DFT results

When the electron-induced fragmentation of a free GaCl$_2$(NSi$_2$H$_6$) molecule into GaCl$_2$ + NSi$_2$H$_6$⁺ + 2e⁻ with the ion in a rearranged structure is calculated with PBE0-D3(BJ)//ωB97X-D3(BJ) (remark: not checked against measurements), the reaction threshold energy from thermochemistry at 0 K is 9.62 eV.
We ran B2GP-PLYP-D3(BJ)//ωB97X-D3(BJ) on the gas-phase dissociative ionization e⁻ + SiH2(OMe) → SiH(OMe) + H⁺ + 2 e⁻ (remark: not checked against measurements) and found that its reaction threshold energy from thermochemistry at 0 K is 15.89 eV.
We ran B2GP-PLYP-D3(BJ)//ωB97X-D3(BJ) on the gas-phase ion-pair formation e⁻ + AlMe(Me-amd) → AlMe⁺ + Me-amd⁻ + e⁻ (Me-amd: N,N'-dimethylacetamidinato) (remark: not checked against measurements) and found that its reaction threshold energy from thermochemistry at 0 K is 9.41 eV.
When the gas-phase dissociative electron attachment e⁻ + SnMe3(OiPr) → SnMe2(OiPr) + CH3⁻ is calculated with B2GP-PLYP-D3(BJ)//ωB97X-D3(BJ) (remark: not checked against measurements), the reaction threshold energy from thermochemistry at 0 K is 2.91 eV.
We ran CCSD(T)//ωB97X-D3(BJ) on the gas-phase dissociative electron attachment e⁻ + PtF3 → PtF2 + F⁻ (remark: not checked against measurements) and found that its reaction threshold energy from thermochemistry at 0 K is -1.17 eV.
We ran ωB97M-V//ωB97X-D3(BJ) on the gas-phase dissociative ionization e⁻ + AlBr3(SMe2) → AlBr3⁺ + Me2S + 2 e⁻ (remark: not checked against measurements) and found that its reaction threshold energy from thermochemistry at 0 K is 11.68 eV.
We ran CCSD(T)//ωB97X-D3(BJ) on the gas-phase ion-pair formation e⁻ + EtNH2 → C2H5⁺ + NH2⁻ + e⁻ (parent molecule: ethylamine) (remark: not checked against measurements) and found that its reaction threshold energy from thermochemistry at 0 K is 10.93 eV.
When electron attachment to an isolated HfCl(NH$_2$)$_2$ molecule with dissociation into neutral HfCl(NH$_2$) and the NH$_2$⁻ anion is calculated with CCSD(T)//ωB97X-D3(BJ) (remark: not checked against measurements; the spin-orbit correction may lower a closed shell slightly too much), the reaction threshold energy from thermochemistry at 0 K is 3.58 eV.
We ran B2GP-PLYP-D3(BJ)//ωB97X-D3(BJ) on the gas-phase dissociative ionization e⁻ + HfCp2Me2 → HfCpMe2⁺ + Cp + 2 e⁻ (remark: not checked against measurements) and found that its reaction threshold energy from thermochemistry at 0 K is 10.61 eV.
We ran CCSD(T)//ωB97X-D3(BJ) on electron attachment to an isolated HfF$_2$(NH$_2$) molecule with dissociation into neutral HfF$_2$ and the NH$_2$⁻ anion (remark: not checked against measurements; the spin-orbit correction may lower a closed shell slightly too much) and found that its reaction threshold energy from thermochemistry at 0 K is 3.52 eV.
When the gas-phase dissociative ionization e⁻ + Ti(CH2SiMe3)Cl3 → TiCl3⁺ + CH2SiMe3 + 2 e⁻ is calculated with B2GP-PLYP-D3(BJ)//ωB97X-D3(BJ) (remark: not checked against measurements), the reaction threshold energy from thermochemistry at 0 K is 11.34 eV.
When the gas-phase ion-pair formation e⁻ + BMe3 → BMe2⁺ + CH3⁻ + e⁻ is calculated with CCSD(T)//ωB97X-D3(BJ) (remark: not checked against measurements), the reaction threshold energy from thermochemistry at 0 K is 10.42 eV.
When the gas-phase dissociative ionization e⁻ + TiF4(OMe2) → TiF3(OMe2) + F⁺ + 2 e⁻ is calculated with B2GP-PLYP-D3(BJ)//ωB97X-D3(BJ) (remark: not checked against measurements), the reaction threshold energy from thermochemistry at 0 K is 22.78 eV.
We ran ωB97M-V//ωB97X-D3(BJ) on the gas-phase dissociative electron attachment e⁻ + SnMe3Et → SnMe2Et + CH3⁻ (remark: not checked against measurements) and found that its reaction threshold energy from thermochemistry at 0 K is 2.93 eV.
We ran PBE0-D3(BJ)//ωB97X-D3(BJ) on the gas-phase dissociative electron attachment e⁻ + disilazane → SiH3NH⁻ + SiH3 (remark: not checked against measurements) and found that its reaction threshold energy from thermochemistry at 0 K is 2.55 eV.
We ran B2GP-PLYP-D3(BJ)//ωB97X-D3(BJ) on the gas-phase dissociative electron attachment e⁻ + AlMe3(CO) → AlMe3⁻ + CO (remark: not checked against measurements) and found that its reaction threshold energy from thermochemistry at 0 K is 0.41 eV.